HSE06 hybrid DFT predicts that CoTi₄(100) surface (#87) (film thickness 10.5 Å) has a density of states N(E) averaged over approximately EF ± 0.2 eV of 0.671 states/eV per atom.

PET-OMAD-S (machine-learned potential) predicts that Al₂InTlRh₈Sc₄ (#139) has a ΔHf of -0.89 eV per atom.

BEEF-vdW predicts that Ga₃In₂Sc₂N₇ (#8) (remark: doubtful) has a directional harmonic mean hole mass ⟨1/mh*⟩⁻¹ of 0.710 m_0.

r2SCAN meta-GGA gives Mg4CuZn (I422) (remark: doubtful) a density of states N(E) averaged over approximately EF ± 0.2 eV of 0.294 states/eV per atom.

r2SCAN meta-GGA predicts that AgPd₂Hf(110) surface (#123) (film thickness 12.0 Å) has a surface energy of 1.48 J/m².

HSE06+D3(BJ) gives an Arᵢ⁰ center in AlAsSe₃ (#12) (30-site supercell, all Δμ = 0 relative to the elemental phases) (remark: doubtful: it includes the strain energy of another functional's geometry) a ΔEf of 0.73 eV.

r2SCAN+SOC predicts that an Ag_Cu center in Al₃CuNiPt (#156) (substituted fraction x = 1/6) has an energy of substitution of 0.81 eV.

r2SCAN meta-GGA gives GaPd₂Ba (#166) an average volume per atom of 23.6 Å³/atom.

r2SCAN meta-GGA gives RhFeTa₄(101) surface (#124) (film thickness 5.9 Å) a vacuum work function of 4.29 eV.

HSE06+D3 gives a nanosheet of GaInSeTe (#186) (1L) a mean distance to the closest neighbouring atom of 2.639 Å, a thickness d from the bottommost to the topmost atom of 5.137 Å and a cell parameter a of 4.049 Å.

WC gives a (010) film of CaMg5Sn6 (about 14 Å thick ({110} on the underlying tetragonal axes), with Ag for the outermost Mg) a calculated E_gap of 0.00 eV.

r2SCAN meta-GGA gives a Nb_Ta center in PtTa₂ (#140) (substituted fraction x = 1/16) an energy of substitution of 0.02 eV.

DFT-LDA predicts that a Hᵢ⁰ center in SnLiRbF₆ (#149) (27-site supercell, all Δμ = 0 relative to the elemental phases) (remark: doubtful: it includes the strain energy of another functional's geometry) has a ΔEf of 1.16 eV.

HSE06 hybrid DFT predicts that cubic ZrMgF₆ has a calculated widest DOS gap near the Fermi level EF of 9.151 eV and a calculated ε(lowest unoccupied) − ε(highest occupied) of 9.151 eV.

DFT (PBEsol) predicts that Al₉Nb₂Ta(100) surface (#12) (film thickness 8.5 Å) has a vacuum work function of 4.18 eV.

DFT (PBEsol) predicts that Cr2C (R-3m) has a density of states N(E) averaged over approximately EF ± 0.2 eV of 0.831 states/eV per atom and a mean carrier speed at the Fermi energy of 3.210 10⁵ m/s.

HSE06 hybrid DFT predicts that a Te_Ge center in scheelite-type ZrGeO₄ (substituted fraction x = 1/4) (remark: doubtful: it includes the strain energy of another functional's geometry) has an energy of substitution of 4.44 eV.

r2SCAN+SOC predicts that MoP (P3m1) has a density of states N(E) averaged over approximately EF ± 0.4 eV of 0.393 states/eV per atom.

HSEsol gives a Zn_Si center in Pd₅Y₂Si₂ (#123) (substituted fraction x = 1/8) a density of states N(E) averaged over approximately EF ± 0.4 eV of 0.285 states/eV per atom.

r2SCAN meta-GGA gives a neutral Au-on-Ca antisite in Ca2AuCuP2 (P-6m2) (24-atom cell, from the pure elements) a ΔEf of 3.49 eV.

HSE06 hybrid DFT gives a Se_Te center in IrLa₆Te₂ (#157) (substituted fraction x = 1/6) an energy of substitution of -0.19 eV.

HLE17 gives TcSrO₃(100) surface (#12) (film thickness 12.2 Å) an ionization potential of 5.04 eV.

DFT (PBEsol) gives Pt₃PdTe₈ (#148) (remark: doubtful: differences from other cells or methods may come from unequal k-meshes, smearings or other settings) a C44 of 34.05 GPa.

HSE06 hybrid DFT gives PdPt₄Fe₅ (#10) a density of states N(E) averaged over approximately EF ± 0.2 eV of 0.398 states/eV per atom, a spin polarisation of the electronic states near the Fermi level of -44.31 % and a largest on-site spin moment of 3.433 μB.

HSE06 hybrid DFT gives SnAuBa(100) surface (#44) (film thickness 4.9 Å) (remark: doubtful: this k-mesh is coarse for a metal) an ionization potential of 2.86 eV.

HSE06 hybrid DFT gives Cu₂GeSeTe₂(100) surface (#44) (film thickness 4.2 Å) an ionization potential of 5.28 eV.

r2SCAN meta-GGA predicts that FeCo2Ni5 (Cmmm) has an average bond length from Fe to its 12 closest atoms of 2.484 Å.

r2SCAN meta-GGA predicts that a v_Cr⁰ center (site 1 of 2) in Cr₂SrBa₂O₈ (#160) (26-atom supercell) (remark: doubtful) has a spin polarisation of the electronic states near the Fermi level of 46.04 % and a net spin magnetic moment per cell of 5.609 μB.

DFT (PBEsol) gives Al₅Ni₂Ta (#139) (remark: without LO-TO splitting) a highest Γ-point phonon frequency of 371 1/cm.

r2SCAN+D3(BJ)-ATM gives a Ga_Be center (site 1 of 2) in SnBe₂SiP₄ (#82) (substituted fraction x = 1/10) a calculated widest DOS gap near the Fermi level EF of 1.092 eV and a calculated ε(lowest unoccupied) − ε(highest occupied) of 0.000 eV.

r2SCAN meta-GGA predicts that AuPd₄(001) surface (#71) (film thickness 6.9 Å) has a density of states N(E) averaged over approximately EF ± 0.2 eV of 1.807 states/eV per atom.

HSE06 hybrid DFT gives a v_Cd⁰ center (next to 2 Se and 2 Te) in Cd₃PbSe₃Te (#25) (32-site supercell, all Δμ = 0 relative to the elemental phases) a ΔEf of 2.55 eV.